Simulation summary

| formula | space group | system | method | E$_{form}$ [eV] |
|---|---|---|---|---|
| La4NiAu3Pb4 | P-43m | neutral Pb vacancy, Pb-rich | r²SCAN | 1.9 |
| Sr$_{15}$SiO$_{16}$ | R3m | neutral Sr vacancy, Sr-rich | r²SCAN | 0.6 |
| CuTi$_{19}$N$_{20}$ | Imma | neutral N vacancy, N-rich | r²SCAN | 0.5 |
| CaIr$_2$B$_2$ | Fddd | neutral Ca vacancy, Ca-rich | r2SCAN+rVV10 | 3.8 |